InGaTe3 [C2], (100) surface, 12.8 Å film; MS1; ionization potential 4.79 eV
As₂OS₂ [P1], two-dimensional (2D) nanosheet, 1-layer-thick film; DFT-LDA; ionization potential 5.53 eV
ZrTeHI [R3m], two-dimensional (2D) nanosheet, 1-layer-thick film; rVV10 (remark: doubtful); ionization potential 4.60 eV
NiF3, (11-20) film, about 10 Å thick, with Cl for the outermost F; HSE03 (remark: doubtful: this k-mesh is coarse for a metal); ionization potential 7.60 eV
Li₂Ba₂SbBi [P-6m2], (11-20) face, thickness t = 9.8 Å; DFT (PBEsol); ionization potential 3.13 eV
InZnRbAs₂ [C2/m], (100) face, thickness t = 13.5 Å; DFT (PBEsol); ionization potential 3.72 eV
VO₂ [Cmcm], (110) face, thickness t = 9.3 Å; r2SCAN meta-GGA; ionization potential 4.84 eV
ZnCdMg₂O₄ [I-42m], (100) face, thickness t = 11.8 Å; r²SCAN+D3(BJ)-ATM; ionization potential 6.25 eV
Al4NP3 [R3m], (11-20) surface, 5.5 Å film; r2SCAN meta-GGA; ionization potential 5.60 eV
Tl₂Te₃ [C2/c], (010) face, thickness t = 12.9 Å; SG4; ionization potential 4.50 eV
ZrAl₂PbO₆ [P-3m1], (11-20) face, thickness t = 6.9 Å; HISS+SOC; ionization potential 5.51 eV
Al₂S₃ [C2/m], (100) face, thickness t = 7.4 Å; r2SCAN meta-GGA; ionization potential 6.48 eV
ordered Mg₀.₅Hg₀.₅I, (11-20)-oriented slab, ~8 Å thick, indexed on the ordered crystal's axes, outermost I replaced by Br; rMS-RPBEl; ionization potential 5.13 eV
Mg2Pb2Se3Te [P1], (010) surface, 10.4 Å film; HSE06 hybrid DFT (remark: doubtful: the cell's symmetry or starting geometry may have kept it from a lower structure); ionization potential 5.16 eV
AuCsC₂ [P4/mmm], (110) face, thickness t = 16.7 Å; DFT (PBEsol); ionization potential 4.54 eV
AlIn₂N₂As [Imm2], (100) face, thickness t = 9.2 Å; r²SCAN+SOC; ionization potential 5.30 eV
Cs₃BP₂ [C2/c], (110) face, thickness t = 19.8 Å; DFT-LDA; ionization potential 2.19 eV
Gd₂Si₂O₇ [P2₁/c], (010) face, thickness t = 11.0 Å; HSE06 hybrid DFT; ionization potential 7.14 eV
BaScAuS3 [P21/m], (010) surface, 9.8 Å film; DFT-LDA; ionization potential 5.17 eV
VLaO₄ [P4/nbm], (100) face, thickness t = 5.7 Å; HISS; ionization potential 8.75 eV
MgFr₂F₄ [I4/mmm], (100) face, thickness t = 10.5 Å; HSE06 hybrid DFT; ionization potential 6.99 eV
ZnCaOS [P6₃mc], (11-20) face, thickness t = 9.3 Å; r2SCAN meta-GGA; ionization potential 5.32 eV
HfO₂ [Pmn2₁], (100) face, thickness t = 8.5 Å; DFT-LDA; ionization potential 5.61 eV
ordered HfS₁.₇₅Se₀.₂₅ [Cm], two-dimensional (2D) nanosheet, 2-layer slab; r²SCAN+rVV10; ionization potential 6.48 eV
HgCd₄S₃Se₂ [R3m], (010) face, thickness t = 8.4 Å; r2SCAN meta-GGA; ionization potential 6.04 eV
Al₂CaSe₄, (100)-oriented slab, thickness: approx. 7 Å, indexing: ordered cell; r2SCAN meta-GGA; ionization potential 6.52 eV
HPbOI [C2/m], two-dimensional (2D) nanosheet, 1-layer-thick film; DFT-LDA; ionization potential 5.95 eV
Rb₂N₃I [P4/mbm], (100) face, thickness t = 6.2 Å; DFT (PBEsol); ionization potential 5.42 eV
Pt₂HfSe₃Te₃ [Cm], two-dimensional (2D) nanosheet, 2-layer slab; HSE06+D3(BJ) (remark: doubtful: this k-mesh is coarse for a metal); ionization potential 4.96 eV
Li₂TeI₆, two-dimensional (2D) nanosheet; PBEsol+D3; ionization potential 6.41 eV
NbRuO₄ [P-42₁m], (100) face, thickness t = 9.6 Å; SCAN+rVV10; ionization potential 6.42 eV
Sr₂SiO₄ [Fddd], (010) face, thickness t = 7.6 Å; HSE06 hybrid DFT; ionization potential 5.90 eV